Computed values

formula & space group & system & method & calculated VBM–CBM gap [eV] \\
\hline
Hf2NbTi5Si8 & Pmm2 & +2.4% biaxial strain in the (010) plane, other dimensions held & r2SCAN & 0.0 \\
In₄SiO₈ & No. 12 & - & SCAN & 1.7 \\
ordered In₀.₅GaAl₀.₅O₃ & No. 146 & R3 order with 54% unlike pairs & HSE06@PBE & 4.0 \\
LiAgH₂ & No. 166 & - & r2SCAN & 0.9 \\